Compound	Case	Functional	Remark	Result
freestanding (1̄01)-oriented monoclinic Hf₀.₅Zr₀.₅O₂ (P21/c) thin film with a thickness of 8 cation layers	layer-by-layer Hf/Zr alternation, 1 O per surface exchanged for F (2 F per O) in a 35 Å² cell	r2SCAN+rVV10	not checked against measurements	average bond length in cation layer 1 from the surface (averaged over both surfaces) 2.075 angstrom; average bond length in cation layer 2 from the surface (averaged over both surfaces) 2.134 angstrom; average bond length in cation layer 3 from the surface (averaged over both surfaces) 2.135 angstrom; average bond length in cation layer 4 from the surface (averaged over both surfaces) 2.134 angstrom
interstitial O in amorphous In-Ga-Zn oxide (In:Ga:Zn = 1:1:2)	at a site where it rests at charge 0 as a peroxide ion, with O bonded to Ga at 1.89 Å, Ga at 1.97 Å, and O bonded to Zn at 2.10 Å, In at 2.14 Å, Fermi level at the conduction band minimum, against ½O2	HISS	a learned potential made the glass; not checked against measurements, and a related check on crystals missed; one site in one model; includes a lasting rearrangement of the glass	formation energy of the defect in the -2 charge state -1.81 eV